Crystal, Symmetry, Case, Functional, Result
ordered Cd0.4Zn0.6Se0.4Te0.6, Cm, -, HSE06 hybrid DFT, calculated band gap 1.13 eV
Sn4Si4C5Ge3, P1, "neutral silicon-on-carbon antisite defect (site 3 of 5), 32-atom simulation cell", HSE06 hybrid DFT, density of states within about 0.4 eV of the Fermi level 0.073 states/eV per atom